DFT results

We ran PBE on HfSi2O6 (C222) and found that its density is 3.555 g/cm³, its mean distance to the nearest neighbour is 1.662 Å, its lattice constant a is 5.204 Å, its lattice constant b is 9.880 Å, its lattice constant c is 6.008 Å and its mean distance from the Hf site to its 4 nearest neighbours is 1.940 Å. When BaSrZr₂O₆ (Imm2, #44) is calculated with HSE06, the computed band gap is 5.09 eV.